| Compound | Space group | System | Method | Remark | Substitution energy E_sub [eV] |
|---|---|---|---|---|---|
| monoclinic Ir3Co | C2/m, No. 12 | gold atom occupying an iridium lattice site (next to 3 Co and 9 Ir), 1 in 27 | DFT-PBEsol | - | 1.1 |
| cubic Hf3ZrCN3 | Pm-3m, No. 221 | arsenic atom occupying a nitrogen lattice site, 1 in 12 | DFT-PBEsol | - | 5.2 |
| Ti5Si3 | P63/mcm | Pt substituting for Si, 1 in 12 | DFT-PBEsol | - | 0.7 |
| rhombohedral Ca4IrO6 | R-3c, No. 167 | molybdenum atom occupying an iridium lattice site, 1 in 4 | DFT (r2SCAN) | doubtful | -4.2 |
| tetragonal LaRhP | I4_1md, No. 109 | yttrium atom occupying a lanthanum lattice site, 1 in 10 | SevenNet-l3i5 (machine-learned potential) | - | 0.1 |
| antiperovskite Sr3SnO | Pm-3m, No. 221 | lutetium atom occupying a strontium lattice site, 1 in 24 | DFT-PBEsol | doubtful | 0.6 |
| triclinic RbC2O2 | P-1, No. 2 | arsenic atom occupying a carbon lattice site, 1 in 12 | hybrid DFT (HSE06) | doubtful: it includes the strain energy of another functional's geometry | 2.0 |
| Ge2SeTe | R3m | Bi substituting for Te, 1 in 7 | DFT-PBEsol | doubtful: it relaxed to a cell whose proportions differ from the given one's by over 8% | 1.1 |